DFT results

Task: estimate the the RPA on formation and cohesion (on r2SCAN's orbitals) result for orthorhombic HfTaZnGa4Ge in Pmm2.
Answer: formation energy in the random phase approximation -0.28 eV atom⁻¹ and cohesive energy E_coh from ACFDT-RPA 4.06 eV atom⁻¹

Q: What does AMSET without the carriers' screening of phonons (r2SCAN's bands fitted to HSE06's, with spin-orbit coupling) give for Tl3AlSi2Te6 in P-31c (temperature: 600, bands: hse06, carriers: electrons, doping: 19)?
A: The μ_e (AMSET, 600 K) is 7 cm2/V·s, the AMSET-calculated n-type mobility at 600 K along the axis with the second-highest mobility is 9 cm2/V·s, the ratio of POP to total scattering rate for electrons in the pristine crystal at T = 600 K is 95 %, the inverse electron lifetime due to polar phonons in the impurity-free crystal at 600 K is 225.3 per ps, the electron mobility at n = 10¹⁹ cm⁻³ and 600 K (AMSET) is 6 cm2/V·s and the electron conductivity σ_n at 600 K (10¹⁹ electrons/cm³, AMSET) is 10 S/cm.